## SnZnCu2SeS3 (P1, no. 1), (11-1) slab, Cu termination above SnS2 and, on the other side, S termination above CuZn
r2SCAN results
mean specific surface energy: 0.55 J/m^2
average tensile surface stress (τ_11 + τ_22)/2: 0.5 N/m

## W7Ta (P4/mmm, no. 123), (001) slab, 2 W termination above 2 W and 2 W and, on the other side, TaW termination above 2 W
r2SCAN results
mean specific surface energy: 4.34 J/m^2
average tensile surface stress (τ_11 + τ_22)/2: 3.3 N/m

## Rh2RuCoLa8 (P2/m, no. 10), (010) slab, a half-occupied layer of La2Rh termination above La2Co and, on the other side, a half-occupied layer of La2Rh termination above La2Ru
r2SCAN results
mean specific surface energy: 0.92 J/m^2
average tensile surface stress (τ_11 + τ_22)/2: 0.7 N/m

## Co2FeGe2 (Pmma, no. 51), (001) slab, Ge termination above Co and, on the other side, Ge termination above 2 Co
r2SCAN results
mean specific surface energy: 1.48 J/m^2
average tensile surface stress (τ_11 + τ_22)/2: 1.0 N/m

## Mo2Ce2C3 (C2/m, no. 12), (001) slab, C termination above Ce and, on the other side, Ce termination above C
r2SCAN results
mean specific surface energy: 1.77 J/m^2
average tensile surface stress (τ_11 + τ_22)/2: 3.0 N/m

## SnZnSbAs (R3m, no. 160), (01-12) slab, As termination above Sb and, on the other side, Zn termination above Sn
r²SCAN+rVV10 results
mean specific surface energy: 0.75 J/m^2
average tensile surface stress (τ_11 + τ_22)/2: 0.6 N/m

## ErLaS3 (P21/m, no. 11), (001) slab, La termination above S and, on the other side, S termination above Er
r2SCAN results
mean specific surface energy: 0.66 J/m^2
average tensile surface stress (τ_11 + τ_22)/2: 0.7 N/m

## Zn3CuZr2 (Pmm2, no. 25), (001) slab, Zn termination above Zr and Zn and, on the other side, Zn termination above Zr and Cu
r2SCAN results
mean specific surface energy: 1.83 J/m^2
average tensile surface stress (τ_11 + τ_22)/2: 2.7 N/m